At the transition-state theory on r²SCAN+rVV10 level, the reaction Si3H8(g) → Si3H7* + H* (dissociative adsorption; Si3H7 goes to the Si rest atom and H to the Si adatom) at an adatom and the nearest rest atom (bare Si and bare Si) on unpassivated Si(111)-2×2 surface with silicon adatoms (slab model with a 1.54 nm² lateral cell) (remark: this method missed its lab check on barriers; a lower path may exist) shows a log10 r (r in s⁻¹ per free site), from the gas phase at 1 Torr and 400 °C of -0.8, a log10 r (r in s⁻¹ per free site), from the gas phase at 1 Torr and 600 °C of -0.4, a log10 r (r in s⁻¹ per free site), from the gas phase at 1 Torr and 800 °C of -0.1, a log10 r (r in s⁻¹ per free site), from the gas phase at 1 Torr and 1000 °C of 0.1, a log10 of the rate constant in s⁻¹ from the adsorbed state at 400 °C of 7.5 and a log10 of the rate constant in s⁻¹ from the adsorbed state at 600 °C of 8.5.